Computed values

crystal, system, functional, remark, log10 of the rate coefficient in s⁻¹ for crossing the barrier out of the adsorbed state at 800 °C, log10 of the rate coefficient in s⁻¹ for crossing the barrier out of the adsorbed state at 1000 °C
H-passivated Si(001)-(2×1) with nonrebonded SB step edges, "reaction SiCl4(g) + H* → SiCl3* + HCl(g) (exchange with a surface group; the two bonds swap partners) at a surface Si atom at a step's edge, A = 4.73 nm² per surface cell", transition-state theory on HSE06-D3(BJ)//r²SCAN+rVV10, not checked against measurements, 1.3, 3.1